| Compound | Method | Remark | Result |
|---|---|---|---|
| cubic RuAl (100) grown on sulvanite-type Cu3VSe4 (100) | r2SCAN+rVV10 | this method failed a lab check: work of separation | work of separation 2.40 J/m² |
| tetragonal SrTiN2 (001) grown on thortveitite-type In2Si2O7 (110) | r2SCAN+rVV10 | - | work of separation 1.10 J/m²; shortest distance across 2.28 Å; interface dipole -2.67 eV |
| cubic SrZrO3 (100) grown on cubic HfPdSn (100) | r2SCAN+rVV10 | - | work of separation 1.57 J/m²; shortest distance across 2.07 Å; interface dipole -1.65 eV |
| bct In (110) grown on orthorhombic AlTaO4 (010) | r2SCAN+rVV10 | this method failed a lab check: work of separation | work of separation 0.56 J/m² |
| cubic HfC (100) grown on tetragonal AgInS2 (110) | r2SCAN+rVV10 | this method failed a lab check: work of separation | work of separation 0.90 J/m² |
| trigonal SiTe2 (0001) grown on hexagonal Ta4AlC3 (0001) | r2SCAN+rVV10 | - | work of separation 2.65 J/m²; shortest distance across 2.68 Å; contact potential 0.00 eV |
| C15 PrPt2 (100) grown on rhombohedral KPrS2 (10-14) | r2SCAN+rVV10 | this method failed a lab check: work of separation | work of separation 1.04 J/m² |
| R-3c RhF3(10-14) on R-3 BaSnF6(01-12) | r2SCAN+rVV10 | - | work of separation 1.63 J/m²; shortest distance across 2.00 Å; interface dipole 0.59 eV |
| Rh(111) on GeO2(100) (rutile structure) | r2SCAN+rVV10 | this method failed a lab check: a work of adhesion's change between two substrates | work of separation 1.10 J/m²; work of adhesion (at most twice the metal's surface energy) 1.10 J/m²; contact angle 126 degrees |
| tetragonal WSi2 (001) grown on hexagonal Ta3AlC2 (0001) | r2SCAN+rVV10 | - | work of separation 4.89 J/m²; shortest distance across 2.42 Å; contact potential -0.40 eV |
| NaCl-type TbTe (100) grown on hexagonal GdInO3 (10-10) | r2SCAN+rVV10 | this method failed a lab check: work of separation | work of separation 2.55 J/m² |
| film of Ti (0001) on InTaO4 (010) | r2SCAN+rVV10 | this method failed its lab check | work of separation 3.82 J/m²; work of adhesion (at most twice the metal's surface energy) 3.82 J/m²; contact angle 54 degrees |